Simulation summary

Sr2Rh3PtBi4 (P-4m2)
functional: r²SCAN+rVV10
real part of the dielectric constant at a wavelength of 633 nm: -2.5
ε2 at 633 nm: 11

Y2Zn3Ga (Pmm2)
functional: DFT (r2SCAN)
real part of the dielectric constant at a wavelength of 633 nm: -5.8
ε2 at 633 nm: 10

Sr2Ni3PtGe4 (P-4m2)
functional: DFT (r2SCAN)
real part of the dielectric constant at a wavelength of 633 nm: -6.8
ε2 at 633 nm: 11

CaRh6Sb4 (P-6m2)
functional: DFT (r2SCAN)
real part of the dielectric constant at a wavelength of 633 nm: 6.2
ε2 at 633 nm: 19